Simulation summary

crystal, case, method, remark, result
"Cu (111), bare", "reaction Ru(tmm)(CO)3 → Ru(tmm)(CO)2* + CO* (Ru(tmm)(CO)3 = tricarbonyl(trimethylenemethane)ruthenium) at a full inhibitor layer of hexafluoroacetylacetone (enol) (bound by Hhfac → C5HO2F6* + ½ H2; 2.7 per nm²), less one molecule per cell,, 1.48 nm² cell", r2SCAN+rVV10, "not checked against measurements; the inhibitors move aside, over an unknown barrier", "transition-state energy (relative to the separated reactants) -0.90 eV; activation barrier (from the adsorbed state) 0.38 eV; shift of the transition-state energy by the inhibitor (inhibited less uninhibited surface, each at its best site) -0.14 eV; reaction energy (from the separated reactants to the adsorbed products) -1.51 eV"
a-Si3N4 with an areal density of 4.3 per nm² for NH2 and 4.3 per nm² for NH, "reaction [C4H10O3Si]H* + Hf(NMe2)4 → [C4H10O3Si]Hf(NMe2)3* + HNMe2 (Hf(NMe2)4 = tetrakis(dimethylamido)hafnium) at a full inhibitor layer of butyltrihydroxysilane (bound by Si(nBu)(OH)3 + NH2* → SiC4H11O3* + NH3; 3.4 per nm²), less one molecule per cell,, 1.16 nm² cell", r2SCAN+rVV10, not checked against measurements; an unconfirmed saddle; its edge-sharing tetrahedra may be unusually reactive; one patch of a glass that a learned potential made; the reference layer relaxed to a lower form; the slab has a lower form, transition-state energy (relative to the separated reactants) -1.17 eV; activation barrier (from the adsorbed state) 0.10 eV
OH-terminated amorphous Al2O3 (7.2 OH nm⁻²), "reaction Mo(cht)(CO)3 → Mo(cht)(CO)2* + CO (Mo(cht)(CO)3 = tricarbonyl(cycloheptatriene)molybdenum) at a full inhibitor layer of acetylacetone (enol) (bound by Hacac + OH* → C5H7O2* + H2O; 3.6 per nm²), 1.11 nm² cell", HSE06-D3(BJ)//r2SCAN+rVV10, "not checked against measurements; a surface atom is drawn up, over an unknown barrier; an unconfirmed saddle; one patch of a glass that a learned potential made; the slab has a lower form", "transition-state energy (relative to the separated reactants) 2.12 eV; activation barrier (from the adsorbed state) 2.83 eV; shift of the transition-state energy by the inhibitor (inhibited less uninhibited surface, each at its best site) 1.85 eV"
"Ru (0001), bare", "reaction [C4H9S]* + Ti(NMe2)4 → NMe2* + [C4H9S]Ti(NMe2)3 (Ti(NMe2)4 = tetrakis(dimethylamido)titanium) at a full inhibitor layer of butanethiol (bound by BuSH → C4H9S* + ½ H2; 5.7 per nm²), 1.57 nm² cell", rev-vdW-DF2//r2SCAN+rVV10, "not checked against measurements; a structure isn't fully relaxed; a surface atom is drawn up, over an unknown barrier; an inhibitor lifts off the surface, over an unknown barrier; from a constrained structure, not a true saddle; its electronic state is in doubt", transition-state energy (relative to the separated reactants) 6.64 eV; activation barrier (from the adsorbed state) 7.16 eV
"W (110), bare", "reaction [I]* + HfCl4 → Cl* + [I]HfCl3* at a full inhibitor layer of iodoethane (bound by EtI → C2H4* + I* + ½ H2; 2.7 per nm²), less one molecule per cell,, 1.48 nm² cell", r2SCAN+rVV10, not checked against measurements; the reference layer relaxed to a lower form, transition-state energy (relative to the separated reactants) -1.52 eV; activation barrier (from the adsorbed state) 0.49 eV; reaction energy (from the separated reactants to the adsorbed products) -2.31 eV; reaction energy (from the separated reactants to the separated products) 1.29 eV
"Mo (110), bare", "reaction Mo(CO)6 → Mo(CO)5* + CO* at a full inhibitor layer of trimethoxy(phenyl)silane (bound by SiPh(OMe)3 → SiC9H13O3* + ½ H2; 1.3 per nm²), less one molecule per cell,, 1.54 nm² cell", rev-vdW-DF2//r2SCAN+rVV10, "not checked against measurements; from a constrained structure, not a true saddle", "transition-state energy (relative to the separated reactants) -4.90 eV; shift of the transition-state energy by the inhibitor (inhibited less uninhibited surface, each at its best site) -0.28 eV"
clean amorphous HfO2, "reaction [C6H7N]* + MoCl5 → [C6H7N]·MoCl5 at a full inhibitor layer of aniline (bound by aniline → C6H6N* + H*; 1.7 per nm²), 1.19 nm² cell", optB88-vdW//r2SCAN+rVV10, not checked against measurements; one patch of a glass that a learned potential made, transition-state energy (relative to the separated reactants) -0.88 eV; activation barrier (from the adsorbed state) 1.61 eV; reaction energy (from the separated reactants to the separated products) 1.05 eV
bare TiN(100) surface, "reaction [C5H7O2]* + WF6 → F* + [C5H7O2]WF5* at a full inhibitor layer of acetylacetone (enol) (bound by Hacac → C5H7O2* + ½ H2; 3.4 per nm²), less one molecule per cell,, 1.78 nm² cell", rev-vdW-DF2//r2SCAN+rVV10, "not checked against measurements; from a constrained structure, not a true saddle", transition-state energy (relative to the separated reactants) -0.12 eV